Q: What does derived from perturbation theory for the dielectric response (r2SCAN) give for Ta₃O₇F in Pmmn?
A: The refractive index for light polarised along the slowest principal axis is 2.49 and the maximum principal value of the tantalum Born effective charge tensor is 9.77 e.

Task: estimate the derived from perturbation theory for the dielectric response (r2SCAN) result for β′-MoO₃ in P2₁/c.
Answer: refractive index for light polarised along the slowest principal axis 2.44 and maximum principal value of the molybdenum Born effective charge tensor 8.28 e

Q: What does derived from perturbation theory for the dielectric response (r2SCAN) give for Nb₂Mo₂O₁₁ in C2?
A: The refractive index for light polarised along the slowest principal axis is 2.38 and the maximum principal value of the molybdenum Born effective charge tensor is 9.10 e.

Task: estimate the derived from perturbation theory for the dielectric response (r2SCAN) result for 1T-SnSeS.
Answer: refractive index for light polarised along the slowest principal axis 2.96 and mean Born effective charge Z* of tin 3.92 e

Task: estimate the derived from perturbation theory for the dielectric response (r2SCAN) result for PbSb2Te4 in R-3m.
Answer: refractive index for light polarised along the slowest principal axis 5.92 and mean Born effective charge Z* of antimony 7.02 e

Q: What does derived from perturbation theory for the dielectric response (r2SCAN) give for UV₂O₈ in Pnma?
A: The refractive index for light polarised along the slowest principal axis is 2.17 and the maximum principal value of the vanadium Born effective charge tensor is 5.87 e.

Q: What does derived from perturbation theory for the dielectric response (r2SCAN) give for TlPbPS4 in Pnma?
A: The refractive index for light polarised along the slowest principal axis is 2.61 and the mean Born effective charge Z* of lead is 3.68 e.

Q: What does derived from perturbation theory for the dielectric response (r2SCAN) give for NbO₂F in P4/mmm?
A: The refractive index for light polarised along the slowest principal axis is 2.45 and the maximum principal value of the niobium Born effective charge tensor is 11.20 e.